First-principles data

compound	symmetry	system	theory	result
Ta3W5ReRu	P4mm	-	r2SCAN	α_sol (flat surface) 38 %; plasmonic FOM (−Re ε/Im ε) at 633 nm 0.09; R(633 nm) 58 %; daylight transmittance at a film thickness of 10 nm 20 %; polarised reflectance contrast ΔR at 633 nm 1 points; avg. imaginary dielectric constant from band-to-band transitions (800–2500 nm) 57.7
In-Bi compound InBi	No. 129	-	r2SCAN	α_sol (flat surface) 38 %; plasmonic FOM (−Re ε/Im ε) at 250 nm 1.13; R(250 nm) 65 %; daylight transmittance at a film thickness of 10 nm 11 %; polarised reflectance contrast ΔR at 250 nm 3 points; ratio of the second-largest to the largest principal plasma energy 1
barium palladium germanide (BaPd₂Ge₂)	No. 139	-	r2SCAN	α_sol (flat surface) 42 %; plasmonic FOM (−Re ε/Im ε) at 633 nm 0.55; R(633 nm) 63 %; daylight transmittance at a film thickness of 10 nm 39 %
Lu-Rh compound LuRh	No. 221	-	r²SCAN+rVV10	α_sol (flat surface) 39 %; plasmonic FOM (−Re ε/Im ε) at 633 nm 0.61; R(633 nm) 58 %; daylight transmittance at a film thickness of 10 nm 44 %; polarised reflectance contrast ΔR at 633 nm 0 points; avg. imaginary dielectric constant from band-to-band transitions (800–2500 nm) 34.5
lithium palladium gallium germanide (LiPdGaGe)	No. 55	wavelength: 800, thickness: 10	r2SCAN	α_sol (flat surface) 33 %; daylight transmittance at a film thickness of 10 nm 21 %; hyperbolic bandwidth 0.00 eV; polarised reflectance contrast ΔR at 800 nm 4 points
rhodium telluride (RhTe₂)	No. 225	-	r2SCAN	α_sol (flat surface) 43 %; plasmonic FOM (−Re ε/Im ε) at 633 nm 0.12; R(633 nm) 53 %; luminous transmittance T_lum at a film thickness of 10 nm 25 %
zirconium selenide (Zr₂Se₃)	No. 15	-	r2SCAN	α_sol (flat surface) 53 %; plasmonic FOM (−Re ε/Im ε) at 633 nm 0.00; R(633 nm) 23 %; luminous transmittance T_lum at a film thickness of 10 nm 64 %
Mg-Pd-Al compound MgPd₂Al	No. 225	-	r2SCAN	α_sol (flat surface) 23 %; plasmonic FOM (−Re ε/Im ε) at 633 nm 2.55; R(633 nm) 80 %; daylight transmittance at a film thickness of 10 nm 60 %
MgNiPb	Pnma	-	r2SCAN	α_sol (flat surface) 41 %; plasmonic FOM (−Re ε/Im ε) at 633 nm 0.19; R(633 nm) 49 %; daylight transmittance at a film thickness of 10 nm 36 %; polarised reflectance contrast ΔR at 633 nm 1 points; color coordinate difference a* − b* 10
V-Ni compound V₂Ni	No. 140	-	r2SCAN	α_sol (flat surface) 36 %; plasmonic FOM (−Re ε/Im ε) at 633 nm 0.10; R(633 nm) 63 %; daylight transmittance at a film thickness of 10 nm 14 %; polarised reflectance contrast ΔR at 633 nm 3 points; avg. imaginary dielectric constant from band-to-band transitions (800–2500 nm) 55.7
Ba-Pt-Au compound BaPtAu₂	No. 63	wavelength: 633, thickness: 10	PBE	α_sol (flat surface) 47 %; daylight transmittance at a film thickness of 10 nm 35 %; hyperbolic bandwidth 0.00 eV; polarised reflectance contrast ΔR at 633 nm 13 points
Pt-Ga compound PtGa	No. 198	-	r2SCAN	α_sol (flat surface) 46 %; plasmonic FOM (−Re ε/Im ε) at 633 nm 0.00; R(633 nm) 46 %; daylight transmittance at a film thickness of 10 nm 19 %; polarised reflectance contrast ΔR at 633 nm 0 points; avg. imaginary dielectric constant from band-to-band transitions (800–2500 nm) 26.1
Sr-In-Sn compound SrIn₂Sn₂	No. 12	-	r2SCAN	α_sol (flat surface) 32 %; plasmonic FOM (−Re ε/Im ε) at 532 nm 0.49; R(532 nm) 66 %; daylight transmittance at a film thickness of 10 nm 17 %
Ta-Ru-Pt compound Ta₃Ru₂Pt	No. 51	-	r2SCAN	α_sol (flat surface) 41 %; plasmonic FOM (−Re ε/Im ε) at 250 nm 0.19; R(250 nm) 53 %; daylight transmittance at a film thickness of 10 nm 17 %; polarised reflectance contrast ΔR at 250 nm 3 points
magnesium rhodium antimonide (Mg₂RhSb)	No. 225	-	r2SCAN	α_sol (flat surface) 30 %; plasmonic FOM (−Re ε/Im ε) at 800 nm 0.72; R(800 nm) 74 %; daylight transmittance at a film thickness of 10 nm 32 %
Pt6Si	P4/mmm	-	r2SCAN	α_sol (flat surface) 32 %; plasmonic FOM (−Re ε/Im ε) at 633 nm 0.44; R(633 nm) 65 %; daylight transmittance at a film thickness of 10 nm 23 %; polarised reflectance contrast ΔR at 633 nm 10 points; avg. imaginary dielectric constant from band-to-band transitions (800–2500 nm) 41.9
Lu2PdZn	Fm-3m	-	r2SCAN	α_sol (flat surface) 35 %; plasmonic FOM (−Re ε/Im ε) at 633 nm 0.82; R(633 nm) 57 %; daylight transmittance at a film thickness of 10 nm 52 %; polarised reflectance contrast ΔR at 633 nm 0 points; avg. imaginary dielectric constant from band-to-band transitions (800–2500 nm) 29.7
Ta₂Si₃Te	No. 63	-	r²SCAN+rVV10	α_sol (flat surface) 52 %; plasmonic FOM (−Re ε/Im ε) at 633 nm 0.00; R(633 nm) 46 %; daylight transmittance at a film thickness of 10 nm 33 %; polarised reflectance contrast ΔR at 633 nm 6 points; ratio of the second-largest to the largest principal plasma energy 1
hafnium niobium boride (HfNbB₄)	No. 191	-	r2SCAN	α_sol (flat surface) 36 %; plasmonic FOM (−Re ε/Im ε) at 633 nm 0.45; R(633 nm) 62 %; polarised reflectance contrast ΔR at 633 nm 7 points; ratio of the second-largest to the largest principal plasma energy 1
Zr-Ag compound Zr₂Ag	No. 139	-	r2SCAN	α_sol (flat surface) 41 %; plasmonic FOM (−Re ε/Im ε) at 633 nm 0.00; R(633 nm) 58 %; daylight transmittance at a film thickness of 10 nm 18 %; polarised reflectance contrast ΔR at 633 nm 1 points; avg. imaginary dielectric constant from band-to-band transitions (800–2500 nm) 34.1
Pd-Zn-Al compound Pd₄ZnAl₃	No. 229	-	r2SCAN	α_sol (flat surface) 23 %; plasmonic FOM (−Re ε/Im ε) at 633 nm 4.02; R(633 nm) 86 %; daylight transmittance at a film thickness of 10 nm 68 %; polarised reflectance contrast ΔR at 633 nm 0 points
NiAs-type ScTe	-	-	r²SCAN+rVV10	α_sol (flat surface) 58 %; plasmonic FOM (−Re ε/Im ε) at 532 nm 0.00; R(532 nm) 22 %; daylight transmittance at a film thickness of 10 nm 63 %
Mg-Hf-Rh compound MgHfRh₂	No. 225	-	r2SCAN	α_sol (flat surface) 41 %; plasmonic FOM (−Re ε/Im ε) at 633 nm 0.79; R(633 nm) 61 %; daylight transmittance at a film thickness of 10 nm 48 %; polarised reflectance contrast ΔR at 633 nm 0 points; ratio of the second-largest to the largest principal plasma energy 1
Y-Pd-Ga compound YPd₂Ga₃	No. 191	-	r2SCAN	α_sol (flat surface) 39 %; plasmonic FOM (−Re ε/Im ε) at 800 nm 0.14; R(800 nm) 52 %; daylight transmittance at a film thickness of 10 nm 32 %